When the (010) surface of V4NiGa (space group Cmmm) (18.6 Å film) is calculated with DFT-PBEsol, the DOS near E<sub>F</sub> (about ±0.2 eV) is 1.008 states/eV per atom.
When Au<sub>2</sub>CaSiS<sub>4</sub> (space group I222, no. 23) is calculated with DFT-PBEsol, the strong-absorption edge at α = 10 × 10⁴ cm⁻¹ is 2.563 eV, the reflectance at 589 nm is 27.49 %, the real refractive index (589 nm) is 3.199, the extinction coefficient κ (λ = 589 nm) is 0.128, the real refractive index (193 nm) is 2.156 and the extinction coefficient κ (λ = 193 nm) is 1.812.
When neutral interstitial O in TaBi<sub>3</sub>O<sub>7</sub> (space group C222<sub>1</sub>, no. 20) (44-atom cell, chemical potentials of the pure elements) is calculated with MACE-MPA-0 (machine-learned potential), the formation energy is 0.82 eV.
When a (001)-oriented PtSbTe surface (space group P2<sub>1</sub>3, no. 198) (6.5 Å thick layer) is calculated with DFT-HSE06 (remark: doubtful: it includes the strain energy of another functional's geometry), the surface energy per unit area is 0.50 J m⁻².
We ran SevenNet-l3i5+D3(BJ) (machine-learned potential) on a neutral Al vacancy defect (site 6 of 7) in Al<sub>7</sub>As<sub>5</sub>Sb<sub>2</sub> (space group R3m, no. 160) (42-atom cell, chemical potentials of the pure elements) and found that its formation energy is 0.80 eV.
We ran DFT-r2SCAN on a (001)-oriented Nb<sub>2</sub>Ti<sub>2</sub>C<sub>3</sub> surface (space group C2/m, no. 12) (10.5 Å thick layer) and found that its surface energy per unit area is 2.57 J m⁻².
We ran DFT-PBEsol on the neutral Cu interstitial in TlRuTeO<sub>6</sub> (space group P312, no. 149) (27-atom cell, chemical potentials of the pure elements) and found that its formation energy is 0.70 eV.
We ran PET-OMat-S (machine-learned potential) on a neutral As vacancy defect (site 1 of 2) in In<sub>8</sub>N<sub>3</sub>As<sub>5</sub> (space group I-4m2, no. 119) (32-atom cell, chemical potentials of the pure elements) and found that its formation energy is 1.12 eV.
When a neutral B vacancy defect in B<sub>4</sub>PAsSb<sub>2</sub> (space group I-42m, no. 121) (32-atom host supercell) is calculated with r2SCANh (remark: doubtful), the net μ<sub>spin</sub> per cell is 0.250 μ_B and the largest atomic spin magnetic moment is 0.051 μ_B.
When Ga<sub>4</sub>Co<sub>3</sub>Fe (space group P4/mmm, no. 123) is calculated with PET-OMat-S (machine-learned potential), the heat of formation is -0.22 eV/atom.
We ran DFT-PBEsol on double perovskite NbDyBa<sub>2</sub>O<sub>6</sub> and found that its spin polarisation in the vicinity of the Fermi level is -99.90 % and its largest atomic spin magnetic moment is 4.831 μ_B.
We ran HSE06+D3 on a sheet of Pt<sub>2</sub>ZrS<sub>6</sub> (space group C2/m, no. 12) (N = 2 layers) (remark: doubtful: the cells may differ in a second way, such as a distortion that only some of them made, so their differences needn't come from the stated change) and found that its ionization energy is 6.68 eV.
When the neutral C interstitial in Ir<sub>4</sub>MgSr<sub>2</sub>Ge<sub>3</sub> (space group P-4m2, no. 115) (30-atom cell, chemical potentials of the pure elements) is calculated with MACE-MPA-0 (machine-learned potential), the formation energy is 1.33 eV.
When CrTa<sub>8</sub> (space group I4/mmm, no. 139) is calculated with MACE-MPA-0 (machine-learned potential) (remark: without LO-TO splitting), the highest optical phonon frequency at Γ is 185 cm^-1.
We ran DFT-HSE06 on a K-on-Ba substitution in Zn<sub>2</sub>Pt<sub>2</sub>Ba (space group I4/mmm, no. 139) (1-in-5 replacement) and found that its ΔE<sub>sub</sub> is 1.87 eV.
When Ti11PbAl4O2 (space group P4mm) (middle pair) is calculated with DFT-HSE06 (remark: doubtful: it includes the strain energy of another functional's geometry), the pairwise interaction energy ΔE<sub>int</sub> (positive = repulsive) is 0.070 eV.